Computed values

According to r²SCAN+rVV10//rev-vdW-DF2, adsorbed CH₃CHOH on a molybdenum (110) surface already covered with 1.7 ethylbenzene molecules per square nanometer (1.75 nm² cell, PhEt: ethylbenzene) (remark: the same calculation in rev-vdW-DF2 missed its lab check on clean surfaces; the search may have missed a lower arrangement of the layer; the clean surface's cell may differ in width) has a change in adsorption energy from the clean surface (positive if weaker) of 0.25 eV.

According to BEEF-vdW on rev-vdW-DF2 geometries, an ordered monolayer of the sulfonic acid C4H10O3S (R-SO3H → RSO3* + ½ H2, R = butyl) on (111) face of bare gold (coverage 4.58 molecules nm⁻², 1 per surface cell) (remark: this kind of calculation missed its lab check; such changes were mostly too negative; without the herringbone reconstruction) has a change in work function on coating of -1.37 eV.

At the r²SCAN on r²SCAN+rVV10 geometries level, the reaction W-O + NH3 → W-NH2 + H-O of one molecule with one W-O bond in vitreous WO₃ (single 1.94 Å bond picked for low TS energy, attacked W 5-fold coordinated by O, leaving O 2-fold coordinated by W, bond angle at that O 105°) (remark: the same calculation in r2SCAN+rVV10 missed its lab check on reaction energies; a learned potential made the glass; other bonds change too; its cells are open ones, with large voids; the search is unsure in glasses with a metal; counted from a lower form of the glass) shows a reaction energy (from the free gas and the empty glass, negative if favourable) of -0.54 eV.

At the ωB97M-V/SMD//B3LYP-D4 level, the aqueous oxidation of the Si-Ge bond of SiH(OH)2-GeH3 (a cluster model of SiGe) by H2SO5 (3 further explicit waters, etchant at 1 mol/L, its parts already together, multistep oxidation) (remark: this method missed its lab check) shows a Gibbs energy of the reactant complex relative to the separated reactants (25 °C) of 14.9 kJ/mol, a Gibbs energy of the first transition state relative to the separated reactants (Si-O forms and 2 H transfers, 25 °C) of 50.3 kJ/mol, a Gibbs energy of the first intermediate relative to the separated reactants (adduct, 25 °C) of 43.1 kJ/mol, a Gibbs energy of the second intermediate relative to the separated reactants (adduct, 25 °C) of 40.1 kJ/mol, a Gibbs energy of the third transition state relative to the separated reactants (Ge-O forms, Si-Ge breaks, O-O breaks and H transfer, 25 °C) of 79.7 kJ/mol and a Gibbs energy of the product complex relative to the separated reactants (25 °C) of -472.2 kJ/mol.

According to r2SCAN, an O atom (bonded to 2 Ga and 2 Zn; 3.17 Å from the defect) at an O vacancy holding two H (charge 0; as two H on metals; the missing O was bonded to 2 Ga and 1 Zn; nearest metals Zn at 1.7 Å, Ga at 2.3 Å, Ga at 2.3 Å, Zn at 3.4 Å and Ga at 3.4 Å) in amorphous Ga-Zn oxide (Ga:Zn = 1:2) (remark: not checked against measurements; a learned potential made the glass; with the core hole its sign may differ) has an initial-state O 1s binding-energy shift (relative to its element's mean in the defect-free film) of -0.10 eV and an initial-state O 1s binding-energy shift (relative to the same atom without the defect) of 0.06 eV.

According to HSE06, interstitial Ru in Si2CN4 (space group Aea2) (remark: a lower state may be missing; the carriers may be the host's own; a charge may not be stable; this method missed its lab check) has a lowest stable charge of -4 e.

At the r2SCAN level, the (Y_Hf + Fᵢ) complex in m-HfO₂ (net charge -2 e) shows a Bader charge of O (one atom 1.9 Å from the defect's centre) of -1.29 e, a Bader charge of O (one atom 2.0 Å from the defect's centre) of -1.29 e, a Bader charge of O (one atom 2.5 Å from the defect's centre) of -1.37 e, a Bader charge of O (one atom 2.7 Å from the defect's centre) of -1.30 e, a Bader charge of Hf (one atom 2.8 Å from the defect's centre) of 2.65 e and a Bader charge of O (one atom 3.0 Å from the defect's centre, the lower in value of 2 sorts there) of -1.36 e.

At the r²SCAN on r²SCAN+rVV10 geometries level, a Si atom (in H5N2Si; bonded to 2 H and N, and to O of the surface) of the adsorbed product of the step O-SiH3* + N2H4 → O-SiH2(NHNH2)* + H2 (earlier: SiH3(NiPr2) binds at O-H and loses NiPr2 as HNiPr2) on α-cristobalite SiO2(101) with 4.9 single silanols per nm² (coverage 0.61 per nm²) (remark: the product may have lower forms) shows a Bader charge of Si (ground state) of 2.91 e, a Bader charge of Si (with the core hole, counting its charge) of 2.54 e and an adsorbate's gain of Bader electrons with the core hole (which overstates the charge transfer) of 0.22.

According to r²SCAN+rVV10, a short-circuited metal-insulator-metal stack (metal: Al(111), insulator: wurtzite AlN(0001)) (8 cation planes thick, fcc Al strained to fit the film, abrupt single-domain model, polarized from bottom to top, with one N vacancy in the layer of cation plane 5 from the bottom, one per 58 Å², neutral cell, planes counted from the interface that the polarization points away from) (remark: not checked against measurements; an electrode reconstructed) has a density of states at the Fermi level in cation plane 7 of 0.0044 per eV per cation and a density of states at the Fermi level in cation plane 8 of 0.036 per eV per cation.

At the HSE06 on r²SCAN geometries level, an O atom (bonded to 3 In and 1 Ga; 2.77 Å from the defect) at an O vacancy with one H 3.6 Å away (charge -1; as H on metal; the missing O was bonded to 2 In and 1 Ga; the metals nearest to the vacant site are Zn at 1.5 Å, In at 1.9 Å, Zn at 2.1 Å, Zn at 2.6 Å and Ga at 3.0 Å) in amorphous phase of InGaZnO₄ (270 K/ps quench) (remark: such values missed their lab check; a learned potential made the glass; metals trap two of the electrons, and in HSE06 such forms are almost never as stable as charge +1; includes a lasting rearrangement of the glass) shows a quadrupole coupling C_Q of ¹⁷O of -1.68 MHz.

At the r²SCAN with semicore states level, a Ga atom (bonded to 4 O at 1.81 to 1.85 Å) (the 2nd highest in coupling of 3 such) in non-crystalline Ga-Zn oxide of metal composition Ga:Zn = 5:1 (defect-free, melt-quenched sample 6) (remark: such values missed their lab check; a learned potential made the glass) shows a quadrupole coupling C_Q of ⁷¹Ga of -8.3 MHz.

At the r2SCAN level, La on Al's site next to Zn on Al's site in α-Al2O3 (space group R-3c) (charge -1, atom: O with 2 Al at 1.78 to 1.88 Å, 1 Zn at 2.07 Å and 1 La at 2.12 Å, 2.1 Å from the defect) shows a Bader charge of O (ground state) of -1.51 e and a change in the Bader charge of O (from the perfect crystal) of 0.17 e.

According to LDA, the antipolar Pbca phase of Hf₀.₅Zr₀.₅O₂ with 3.12% cation-site Y and 1.56% anion-site F substitution (zero stress, one Zr₁₆Hf₁₅YO₆₃F special quasirandom structure (SQS)) (remark: not checked against measurements) has a shortest edge of the pseudocubic cell of 4.978 Å, a middle edge of the pseudocubic cell of 5.029 Å and a longest edge of the pseudocubic cell of 5.201 Å.

At the DD-RSH-CAM level, a Pt_Al center in cubic ordered Ga₀.₂₅Al₀.₇₅P (space group P4̄3m) (ordered alloy) (remark: spin-orbit coupling matters here, and is left out; less sure for a partly filled d or f shell) shows a transition level above valence band (+1/0) of 0.72 eV, a transition level below conduction band (+1/0) of 1.74 eV, a transition level above valence band (0/-1) of 1.30 eV, a transition level below conduction band (0/-1) of 1.16 eV, a transition level above valence band (-1/-2) of 2.09 eV and a transition level below conduction band (-1/-2) of 0.37 eV.

At the HSE06 on r²SCAN geometries level, an O atom (bonded to 2 In and 2 Ga; to 1 In and 2 Ga without the defect; 3.80 Å from the defect) at interstitial H (charge -1; as a hydroxyl; nearest metals Ga at 2.5 Å, Ga at 2.6 Å, In at 2.6 Å, Ga at 2.8 Å and In at 2.8 Å) in non-crystalline In-Ga oxide of metal composition In:Ga = 1:2 (remark: such values missed their lab check; a learned potential made the glass; metals trap two of the electrons, and in HSE06 such forms are almost never as stable as charge +1; includes a lasting rearrangement of the glass) shows a quadrupole coupling C_Q of ¹⁷O of -2.81 MHz.

At the rev-vdW-DF2//r²SCAN+rVV10 level, O₃ on a GaN(101̄0) slab terminated by one NH₂ per top Ga atom and one H per top N atom (non-dissociative adsorption, θ = 1.01 nm⁻²) (remark: not checked against measurements; at best metastable, as a reacted form is lower in r2SCAN+rVV10) shows an adsorption energy (negative if bound) of -0.67 eV.

According to r²SCAN+rVV10, the reaction Si-C + CH3OH → Si-OCH3 + H-C of one molecule with one Si-C bond in SiCO glass without hydrogen (carbon content 9 at.%, represented by Si₄₂C₁₀O₆₄) (at one 1.94 Å bond picked for a low transition state, with the attacked Si bonded to 3 O and 1 C, and the leaving C to 4 Si at angles of 106°, 110° and 114° to the bond, at the transition state) (remark: the glass is a bond-switching model) has a Bader charge of the attacked Si of 3.22 e, a Bader charge of the leaving C of -2.73 e, a Bader charge of the molecule's O of -1.33 e and a Bader charge of the transferred H of 0.63 e.

At the r2SCAN level, Ag on Y's site in YAl3N4 (space group Cm) (an ordered alloy) (remark: the spin is unsure) shows a unpaired electrons (charge +2) of 0.0, a unpaired electrons (charge 0) of 2, a unpaired electrons (charge -1) of 1, a unpaired electrons (charge -2) of 0.0, a local moment on the Ag atom (charge 0, in its PAW sphere) of 0.39 μB and a local moment on the Ag atom (charge -1, in its PAW sphere) of 0.22 μB.

According to LC-ωPBE-D3(BJ)/SMD//B3LYP-D4, Si-Ge bond breaking by F⁻(aq) in SiGe modeled as a SiH₂(GeH₃)-GeH₃ cluster (associative pathway, 2 additional explicit waters, etchant concentration 1 mol/L) (remark: this method missed its lab check; ωB97M-V's barriers for Ge and SiGe are far above those from measured etch rates) has a Gibbs energy barrier at 25 °C (largest rise from the reactants or any minimum reached first) of 81.7 kJ/mol and a log10 of the Eyring rate per bond in s⁻¹ (25 °C, 1 mol/L of etchant) of -1.5.

At the HSE06 on r²SCAN+rVV10 geometries level, polar orthorhombic (Pca21) ZrO2 with In on 6.25% of the cation sites and compensating vacancies on 1.56% of the O sites ((001) film at 0% biaxial strain, one quasi-random Zr30In2O63 cell, uniform polarization reversal with the polar and spacer layers swapping roles) (remark: not checked against measurements) shows a switching barrier of 35.9 meV per formula unit.

According to PBEsol, a single Co adatom on Cu(100) with Cr in a quarter of its top layer (remark: not checked against measurements; the added element's arrangement is assumed) has a barrier for exchange with a surface atom of 0.859 eV.

According to HSE06 ΔSCF on r²SCAN geometries, a Zn atom (neighbours O at 1.91, 1.95 and 2.04 Å; H at 1.60 Å; nearest metal In at 2.86 Å; 1.6 Å from the defect) at an O vacancy holding one H (charge -1; as H on metal; the missing O was bonded to 3 In and 1 Zn; nearest metals Zn at 1.7 Å, In at 1.9 Å, In at 2.7 Å, Zn at 3.1 Å and In at 3.2 Å) in a-In–Ga–Zn–O with cation ratio In:Ga:Zn = 5:1:6 (remark: not checked against measurements; a learned potential made the glass; metals trap two of the electrons, and in HSE06 such forms are almost never as stable as charge +1; without the cell's charged background, about 0.2 eV higher per unit of positive charge) has a core-level Zn 2p binding-energy shift (relative to its element's mean in the defect-free film) of 0.44 eV.

According to HSE06 (relaxed in HSE06), interstitial hydrogen in amorphous indium niobium oxide (In:Nb = 5:1) (mean across sites) (remark: a learned potential made the glass; not checked against measurements) has a lowest single-hop barrier (charge +1, the proton moves to another O) of 0.66 eV.

According to r²SCAN molecular dynamics, one impact of a neutral 25 eV Ar atom on Ge(100)-(2×1) with Cl-saturated dimers (1 Cl on each dimer Ge) (incident along the surface normal, on a trajectory passing 0.90 Å from the Cl atom 2.0 Å above the top and 0.65 Å from the Ge atom at the top, substrate at 0 K, depth measured down from the topmost host atom, negative above it) (remark: one trajectory, not a mean) has a depth of the projectile (at 37.5 fs) of -2.56 Å, a depth of the projectile (at 48.2 fs) of -2.17 Å, a depth of the projectile (at 70.5 fs) of -1.45 Å, a depth of the projectile (at 116.8 fs) of -1.31 Å, a depth of the projectile (at 137.2 fs) of -1.77 Å and a depth of the projectile (at 179.8 fs) of -2.89 Å.

At the PBEsol ΔSCF on r²SCAN+rVV10 geometries level, a surface Zr atom (bonded to 6 O, and to F of the adsorbate; 1.5 Å below the adsorbate-free surface's top heavy atom) beside intact adsorbed ClF3 on hydroxyl-covered monoclinic ZrO₂(1̄11) with a bridging OH density of 4.5 × 10¹⁴ cm⁻² (coverage 0.75 × 10¹⁴ cm⁻²) (remark: its lab check passed, but had no case like this; at best metastable, as a reacted form is lower; less sure for a transition metal in a compound) shows a core-level Zr 3d5/2 binding-energy shift (relative to the substrate's own line) of -0.04 eV.

According to r²SCAN+rVV10, a single Mo adatom on the Al(111) surface whose outermost layer is one-quarter Sn (remark: this method missed its lab check on metal adatoms; the added element's arrangement is assumed; one such structure, met by chance) has an adsorption energy from the free atom, once it has entered or rearranged the surface of -6.048 eV.

According to DD-PBE0 on r²SCAN geometries, an Pt atom dissolved interstitially in amorphous Si₃N₄ (mean of per-cell minimum-energy sites) (remark: not checked against measurements; a learned potential made the glass; the guest binds to a flaw of the glass in some cells; charge or spin leaves the guest in some cells) has a transition level above valence band (0/-1) of 3.35 eV.

According to r²SCAN ΔSCF, the (Be_Si + Cl_C) complex in 4H-SiC (space group P6₃mc) (4H polytype, charge -1, on the Si site with 4 C at 1.88 to 1.89 Å and the C site with 4 Si at 1.88 to 1.90 Å, atom: Cl with 3 Si at 2.20 to 2.64 Å and 1 Be at 2.22 Å, part of the defect) (remark: such values missed their lab check, which had only other elements) has a core-level Cl 2p binding-energy shift (relative to Cl on C's site at charge +3) of -2.30 eV, an initial-state part of the Cl 2p shift (relative to Cl on C's site at charge +3) of -2.44 eV and a final-state (screening) part of the Cl 2p shift (relative to Cl on C's site at charge +3) of 0.14 eV.

At the r²SCAN+rVV10 level, pyridine adsorbed on AlN(10-10), with one F on each top Al and one H on each top N (non-dissociative adsorption, θ = 1.08 nm⁻²) shows a net Bader charge on the adsorbate of 0.07 e and a vacuum level shift on adsorption of -1.23 eV.

At the r²SCAN with HSE06 band edges level, Ce on Zr's site in HfZrO4 (space group P-1) (an ordered alloy) (remark: less sure for a partly filled d or f shell; the host's gap may be too narrow; not checked against measurements) shows a transition level above valence band (0/-1) of 3.76 eV and a transition level below conduction band (0/-1) of 1.62 eV.

At the HSE06 (relaxed in HSE06) + transition-state theory with r²SCAN prefactors level, hydrogen interstitial (H_i) in a-In-Ga-Zn-O with In:Ga:Zn = 2:3:1 (174-atom cell, configuration 6) (remark: a learned potential made the glass; the activation energy is too high, to judge by measurements) shows a log10 of the defect's diffusivity in cm²/s (at 100 °C, Fermi level at the conduction band minimum, with trapping at charge -1) of -20.4, a log10 of the defect's diffusivity in cm²/s (at 200 °C, Fermi level at the conduction band minimum, with trapping at charge -1) of -16.4, a log10 of the defect's diffusivity in cm²/s (at 300 °C, Fermi level at the conduction band minimum, with trapping at charge -1) of -13.9 and a log10 of the defect's diffusivity in cm²/s (at 400 °C, Fermi level at the conduction band minimum, with trapping at charge -1) of -12.1.

At the HSE06 level, aluminum–gadolinium co-doped tetragonal Hf₀.₅Zr₀.₅O₂ (P42/nmc), on 3.12% and 3.12% of cation sites respectively, with 1.56% of O sites vacant as compensation (zero stress, one Hf₁₅Zr₁₅AlGdO₆₃ special quasirandom structure (SQS)) (remark: not checked against measurements; the tetragonal cell is distorted, and is tetragonal only on average) shows a mean optical permittivity of 4.50.